Simulation summary

At the RPBE level, MnP-type chromium phosphide ((100) in-plane biaxial strain of -4.5%, no out-of-plane cell relaxation) shows an electronic density of states near the Fermi level (within about 0.2 eV) of 0.705 states/eV per atom, a strain energy of 76.78 meV atom⁻¹ and an average of the two in-plane principal stresses (tension taken as positive) of -24.82 GPa.